Computed values

We ran ωB97X-D3(BJ) on gaseous MoO2(CH3CH(CH3)O)(acac) (acac: acetylacetonate) and found that its permanent dipole moment is 6.57 D.
We ran ωB97X-D3(BJ) on gaseous Al(CH3CH2O)(C2H5)2 and found that its permanent dipole moment is 1.07 D.
We ran ωB97X-D3(BJ) on gaseous Al(C2H5)2(CH3S) and found that its permanent dipole moment is 1.83 D.
When gaseous Hf(NMe2)3(OSiH3) (name: tris(dimethylamido)(siloxo)hafnium) is calculated with ωB97M-V without VV10//ωB97X-D3(BJ), the total dipole moment is 1.64 D.